Computed values

PBE gives Cd₄Zn₂Se₃Te₃ (Cm, No. 8) (-3.6% uniaxial strain along [010]) an electron effective mass of 0.06 m_e.
PBEsol gives WS₃ (Cmce, No. 64) an electron effective mass of 0.37 m_e.
optB86b-vdW gives cubic perovskite BaTiO₃ (-0.75% biaxial strain in the (001) plane) an electron effective mass of 0.57 m_e. Experimentally, BaTiO3 (P4mm) has an electron mass of 6.5 m_e (n-type).
r2SCAN predicts that α-ZrNI has an electron effective mass of 0.45 m_e.
PBE+U gives LiCa₂LaTi₄O₁₂ (I4/mmm, No. 139) (at 16 GPa) an electron effective mass of 0.59 m_e.
PW91 gives Cs₅RbBr₆ (P2/m, No. 10) (-2.4% uniaxial strain along [100]) an electron effective mass of 0.33 m_e.
LDA predicts that Sr₂ZrTiO₆ (P4/mmm, No. 123) (at 10 GPa) has an electron effective mass of 0.51 m_e.
PBEsol gives PbFCl (P63/mmc) (remark: doubtful) an electron effective mass of 0.59 m_e.
SCAN gives cubic CsPbBr₃ (Pm3̄m, No. 221) an electron effective mass of 0.21 m_e.
PBE predicts that La2YLuO6 (Pm) (-0.8% biaxial strain in the (100) plane) has an electron effective mass of 1.45 m_e.
PBE+D3(BJ) predicts that InGa₃O₆ (Cm, No. 8) (at 9 GPa) has an electron effective mass of 0.22 m_e.
PBEsol gives 8H-ZnS an electron effective mass of 0.17 m_e. As measured, ZnS (phase not stated) has an electron mass of 0.28 m_e (300 K).
PBEsol predicts that HfSiO₄ (F4̄3m, No. 216) has an electron effective mass of 0.65 m_e.
PBE+D3(BJ) gives WMoS₄ (Pm, No. 6) (+1% biaxial strain in the (001) plane, other dimensions held) (remark: doubtful) an electron effective mass of 0.62 m_e.
PBE gives GeSi₂O₆ (C222, No. 21) an electron effective mass of 0.55 m_e.
PBEsol predicts that Sc₃TaO₇ (C222₁, No. 20) has an electron effective mass of 1.51 m_e.
PBE gives Pb₅S₂Se₃ (R3̄m, No. 166) (+0.5% uniaxial strain along [11-20]) (remark: doubtful) an electron effective mass of 0.14 m_e.
r2SCAN+rVV10 gives AlB₂N₃ (R32, No. 155) an electron effective mass of 0.67 m_e.
PBEsol gives Sr2BiNbO6 (Pmm2) (on the lattice of Ba2BiNbO6) (remark: doubtful) an electron effective mass of 2.10 m_e.
PBEsol predicts that Pb₃ZrHfSnO₉ (Pm, No. 6) (+0.5% uniaxial strain along [100]) (remark: doubtful) has an electron effective mass of 0.37 m_e.
PBE gives GePSe3 (C2/m) an electron effective mass of 0.20 m_e.
PBE gives YAlO₃ (I4/mcm, No. 140) an electron effective mass of 0.67 m_e.
PBE gives SrBaHf₂O₆ (Cmmm, No. 65) (on the lattice of SrBaTi2O6) an electron effective mass of 0.44 m_e.
r2SCAN+D3(BJ)-ATM gives YGa₃O₆ (R3, No. 146) (-3% biaxial strain in the (0001) plane, other dimensions held) an electron effective mass of 0.33 m_e.